DFT results

Cu₃Ti₂V (P3m1), at 6 GPa
functional: WC
N(E) within ~0.2 eV of EF: 0.826 states/eV per atom

CoCuSi₄ (R3̄m)
functional: WC
N(E) within ~0.2 eV of EF: 0.276 states/eV per atom

AlAu₂Sn (P6̄m2), -0.75% uniaxial strain along [0001]
functional: revPBE
N(E) within ~0.2 eV of EF: 0.298 states/eV per atom
avg. Fermi velocity vF: 10.50 10⁵ m/s
strain energy: 0.136 meV/atom
stress along the uniaxial loading direction (positive for tension): -0.558 GPa

MoN₂Nb (Pmm2), on the lattice of WMoN2
functional: RPBE
N(E) within ~0.2 eV of EF: 0.405 states/eV per atom

Hf₂N (P4₂/mnm), +2% biaxial strain in the (001) plane
functional: r2SCAN
N(E) within ~0.2 eV of EF: 0.386 states/eV per atom

Cu₄ScY₃ (Im3̄m)
functional: LDA
N(E) within ~0.2 eV of EF: 0.619 states/eV per atom

Ti2GaAl (P4/mmm), +3% uniaxial strain along [110]
functional: PBE
N(E) within ~0.2 eV of EF: 0.832 states/eV per atom
avg. Fermi velocity vF: 3.479 10⁵ m/s
strain energy: 5.771 meV/atom
stress along the uniaxial loading direction (positive for tension): 3.815 GPa

Au₄In₃Sn (Pmm2)
functional: PBE
remark: doubtful: the k-mesh, or the interpolation on it, may be too coarse
N(E) within ~0.2 eV of EF: 0.317 states/eV per atom

Au₂InPdSn₄ (P2/m), +1.5% biaxial strain in the (001) plane
functional: r2SCAN
N(E) within ~0.2 eV of EF: 0.406 states/eV per atom
strain energy: 2.636 meV/atom
mean in-plane stress σ∥ (positive = tensile): 1.213 GPa

B₃N₄Sb (Imm2), at 3 GPa
functional: r2SCAN
N(E) within ~0.2 eV of EF: 0.192 states/eV per atom

Ge₂LaPd₂ (I4/mmm), -3% uniaxial strain along [001]
functional: r2SCAN
N(E) within ~0.2 eV of EF: 0.470 states/eV per atom
strain energy: 5.582 meV/atom
stress along the uniaxial loading direction (positive for tension): -2.896 GPa

CoRu (P4/mmm)
functional: r2SCAN
N(E) within ~0.2 eV of EF: 1.197 states/eV per atom
avg. Fermi velocity vF: 4.064 10⁵ m/s
spin polarization P close to the Fermi level: -16.18 %
max. atomic spin moment ms: 1.385 μB

PtSe₄Sn (P3̄m1)
functional: LDA
N(E) within ~0.2 eV of EF: 0.207 states/eV per atom

CoFeNiPd (Pmmm), +3.6% shear strain between [001] and [100]
functional: r2SCAN
N(E) within ~0.2 eV of EF: 0.442 states/eV per atom
avg. Fermi velocity vF: 4.742 10⁵ m/s
spin polarization P close to the Fermi level: -39.25 %
max. atomic spin moment ms: 3.113 μB

NbOTe (Cmmm)
functional: PBEsol
N(E) within ~0.2 eV of EF: 0.717 states/eV per atom

PtAl2 (I4/mmm), -3% biaxial strain in the (001) plane, other dimensions held
functional: PW91
N(E) within ~0.2 eV of EF: 0.224 states/eV per atom
avg. Fermi velocity vF: 9.741 10⁵ m/s
strain energy: 30.41 meV/atom
mean in-plane stress σ∥ (positive = tensile): -11.35 GPa

In₂O (Pn3̄m)
functional: PBEsol
N(E) within ~0.2 eV of EF: 0.526 states/eV per atom
C11: 74.04 GPa
C12: 48.49 GPa
C44: -11.79 GPa

Zr3GeSn2 (Cm)
functional: r2SCAN
N(E) within ~0.2 eV of EF: 0.385 states/eV per atom

HfNiSi4 (R-3m)
functional: PBE
N(E) within ~0.2 eV of EF: 0.326 states/eV per atom

TaNb2WGe4 (R3m)
functional: LAK
N(E) within ~0.2 eV of EF: 0.481 states/eV per atom

ordered Hf₀.₄Zr₀.₂Ti₀.₄N (Imm2), +3% biaxial strain in the (001) plane
functional: PW91
N(E) within ~0.2 eV of EF: 0.387 states/eV per atom

NbSb₂ (C2/m), +1.6% biaxial strain in the (010) plane
functional: PBEsol
remark: doubtful
N(E) within ~0.2 eV of EF: 0.179 states/eV per atom

NbSnSe2Te2, sheet, +4.8% biaxial strain in its plane
functional: PBE
N(E) within ~0.2 eV of EF: 0.447 states/eV per atom
strain energy: 30.17 meV/atom
average in-plane stress (tensile positive): 1.959 N/m

NbMoS3Se (P3m1), +1.2% biaxial strain in the (10-10) plane
functional: rev-vdW-DF2
N(E) within ~0.2 eV of EF: 0.470 states/eV per atom
strain energy: 1.656 meV/atom
mean in-plane stress σ∥ (positive = tensile): 1.320 GPa

Ag₂AlCu₂ (R3m), +1.6% biaxial strain in the (0001) plane, other dimensions held
functional: PBEsol
N(E) within ~0.2 eV of EF: 0.308 states/eV per atom
strain energy: 5.940 meV/atom
mean in-plane stress σ∥ (positive = tensile): 4.176 GPa

AuGeNi₂ (Fm3̄m)
functional: BLYP
N(E) within ~0.2 eV of EF: 0.816 states/eV per atom
avg. Fermi velocity vF: 4.354 10⁵ m/s

Co₃Ir (P6̄m2), +1% biaxial strain in the (0001) plane
functional: PBEsol
N(E) within ~0.2 eV of EF: 1.266 states/eV per atom
avg. Fermi velocity vF: 2.607 10⁵ m/s
spin polarization P close to the Fermi level: -3.25 %
max. atomic spin moment ms: 1.675 μB
strain energy: 4.086 meV/atom
mean in-plane stress σ∥ (positive = tensile): 5.387 GPa

ReSeTe, sheet, on the lattice of WSeTe
functional: PBE
N(E) within ~0.2 eV of EF: 0.423 states/eV per atom

SnCuO2 (P4mm)
functional: PBE+D3(BJ)
N(E) within ~0.2 eV of EF: 0.432 states/eV per atom
avg. Fermi velocity vF: 3.308 10⁵ m/s
Hill shear modulus: 15.81 GPa
Young's modulus (Voigt–Reuss–Hill average): 41.68 GPa
C11: 140.4 GPa
C12: 86.93 GPa

ordered Sn₀.₅Ge₀.₅ (R3m)
functional: r2SCAN
N(E) within ~0.2 eV of EF: 0.079 states/eV per atom

VNbCSi (R3m), -1.5% biaxial strain in the (0001) plane, other dimensions held
functional: LDA
N(E) within ~0.2 eV of EF: 0.920 states/eV per atom
avg. Fermi velocity vF: 3.380 10⁵ m/s

Co₂O₄PbPd (P2/m), +0.75% uniaxial strain along [010]
functional: PBEsol
remark: doubtful
N(E) within ~0.2 eV of EF: 0.309 states/eV per atom